Calculated properties

Calculations on crystalline Ti3ZrN4 on amorphous ZrO2 with r²SCAN (remark: a learned potential made the glass) yield a work function of the parted electrode of 2.639 eV and a unrelaxed work of separation of 2.244 J/m².

Calculations on PtGe on AlGaAs2(110) with r2SCAN with HSE06 band edges (remark: this method failed a lab check: a barrier's change between two contacts on one III–V crystal; this method failed a lab check: a barrier's change between two nitrides or other such compounds on Si or Ge) yield an electron barrier of 1.00 eV and a hole barrier of 0.73 eV.

With r²SCAN, we obtain for ZnO(0001) with a V2H overlayer an interface energy of -2.17 J/m².

Calculations on Cu(111) on BaO(110) (rock salt structure) with r2SCAN+rVV10 with HSE06 band edges yield an electron barrier of 1.15 eV.

With r2SCAN+rVV10 with HSE06 band edges, we obtain for Ba2ZnSb2(110) deposited on SrF2(111) a valence offset (film less substrate) of 6.90 eV and a conduction offset (film less substrate) of -1.56 eV.

Calculations on HfMo on top of a-HfO2 with r2SCAN with HSE06 band edges (remark: a learned potential made the glass; doubtful) yield a hole barrier of 4.366 eV.

With r2SCAN+rVV10, we obtain for Pca21 ZrO2(100) on R-3m Sb2Te3(0001) a work of separation of 0.35 J/m², a shortest distance across of 3.08 Å and an interface dipole of 0.58 eV.

Calculations on Ia-3 In2O3(110) on R-3 ZnTiO3(10-14) with r2SCAN+rVV10 with HSE06 band edges yield a valence offset (film less substrate) of 0.34 eV and a conduction offset (film less substrate) of -1.82 eV.